Simulation summary

We ran r2SCAN+U on Fe12O13 (space group P1) and found that its conduction-band density-of-states effective mass is 28 m₀, its conduction-band effective DOS at 300 K is 3.7e+21 cm⁻³, its spacing of the two lowest conduction bands in the spin channel of the CBM is 0.02 eV, its hole DOS effective mass is 26 m₀, its NV (300 K) is 3.3e+21 cm⁻³ and its spacing between the uppermost valence band and the next one of like spin is 0.01 eV. We ran r²SCAN on Ni4Rh3Ir4 (space group Immm, orthorhombic) and found that its largest local spin moment inside an integration sphere is 0.40 μ_B. When Zr2VNi (space group P4/mmm, tetragonal) is calculated with r²SCAN, the formation enthalpy is -0.16 eV atom⁻¹. We ran r2SCAN shifted to the HSE06 gap on Ca3Ir(CN)3 (space group P63/m, hexagonal) and found that its calculated optical absorption onset relative to Eg is 0.87 eV, its lowest photon energy with direct absorption coefficient α_dir ≥ 10 μm⁻¹ is 2.58 eV, its direct-transition absorption coefficient α(589 nm) is 0.74 per μm and its η_max of an ideal 0.5 μm thick solar cell (direct transitions only) is 13.6 %. We ran r2SCAN+rVV10 on LiSb2F7 (space group Pnma, orthorhombic) and found that its electric field gradient (EFG) Vzz at lithium nuclei is 0.075 ×10²¹ V/m², its quadrupole asymmetry parameter for lithium is 0.94, its magnitude of CQ(Li) is 0.072 MHz, its position of the highest-frequency peak in the lithium NQR spectrum is 0.041 MHz, its electric field gradient (EFG) Vzz at antimony nuclei is -36.0 ×10²¹ V/m² and its quadrupole asymmetry parameter for antimony is 0.01. We ran r²SCAN on Hf2RhIn (space group P4/mmm, tetragonal) and found that its DOS at the Fermi level is 0.67 per eV per atom. We ran r²SCAN on Ca2LaSbO6 (space group R-3, rhombohedral) and found that its r2SCAN band gap without spin-orbit coupling is 4.64 eV. We ran r2SCAN+rVV10 on C14H16Cl2N4O4 (space group C2/c, monoclinic) and found that its conduction-band density-of-states effective mass is 6.8 m₀, its conduction-band effective DOS at 300 K is 4.4e+20 cm⁻³, its E_CB2 − E_CB1 is 0.00 eV, its effective hole mass is 18 m₀, its hole DOS effective mass is 13 m₀ and its NV (300 K) is 1.2e+21 cm⁻³. When Ti5V(PO4)6 (space group P1, triclinic) is calculated with r2SCAN+U, the minimum P–O interatomic distance is 1.50 Å, the minimum Ti–O interatomic distance is 1.93 Å and the minimum V–O interatomic distance is 1.93 Å. When Eu3B2S6 (space group C2/c, monoclinic) is calculated with r²SCAN, the NV (300 K) is 2.5e+21 cm⁻³, the spacing between the uppermost valence band and the next one of like spin is 0.00 eV and the energy spacing ΔE between the α- and β-spin valence-band tops is 2.02 eV. We ran r2SCAN + SOC on Cs2NiH6 (space group Fm-3m, cubic) and found that its valence-band spin-orbit splitting ΔSO is 0.12 eV, its energy separation of the spin-split valence bands is 0.00 meV, its valence-band spin-splitting strength αv is 0.00 eV Å, its conduction-band spin splitting is 0.00 meV and its conduction band spin splitting parameter αc is 0.00 eV Å. We ran r²SCAN on CaYON (space group P4/mmm, tetragonal) and found that its ratio of bulk to shear moduli (K/G) is 1.35, its longitudinal sound velocity is 7.83 km s⁻¹, its transverse elastic wave velocity vt is 4.78 km s⁻¹, its average sound velocity is 5.28 km s⁻¹, its θ_Debye is 648 K and its κ_min is 1.6 W/(m·K). When Mg8Ni2Pt (space group C2/m, monoclinic) is calculated with r²SCAN (remark: metallic, and in good metals electrons carry most of the heat), the ratio of bulk to shear moduli (K/G) is 2.33, the longitudinal sound velocity is 4.49 km s⁻¹, the transverse elastic wave velocity vt is 2.35 km s⁻¹, the average sound velocity is 2.62 km s⁻¹, the θ_Debye is 300 K and the κ_min is 0.75 W/(m·K). When La2ScZrP4 (space group P2/m, monoclinic) is calculated with r²SCAN, the modulus of rigidity is 60.2 GPa, the E is 149 GPa, the Poisson's ratio is 0.24, the mass per unit volume is 4.91 g/cc, the bulk modulus is 96.2 GPa and the universal anisotropy index (5G_V/GR + KV/KR − 6) is 0.65. When BaMgZn2Br8 (space group P-3, trigonal) is calculated with r2SCAN+rVV10, the hole eff. mass (ab plane) is 1.8 m₀ and the hole eff. mass (c direction) is 4.1 m₀. When Sc4SiSe2S (space group P2/m, monoclinic) is calculated with r²SCAN, the mean net atomic charge of Sc from Bader analysis is 1.62 e, the mean net atomic charge of Si from Bader analysis is -1.99 e, the mean net atomic charge of Se from Bader analysis is -1.44 e and the mean net atomic charge of S from Bader analysis is -1.60 e.